First-principles data

When monoclinic FeSc₅ (100) (C2/m, no. 12) (20.4 Å thin film) is calculated with HSE (remark: doubtful: it includes the strain energy of another functional's geometry), the γ_surf is 1.11 J m⁻².
When the (100) surface of LaPd4Sn2 (P42/mnm) (12.0 Å film) is calculated with HSE (remark: doubtful: it includes the strain energy of another functional's geometry), the γ_surf is 1.29 J m⁻².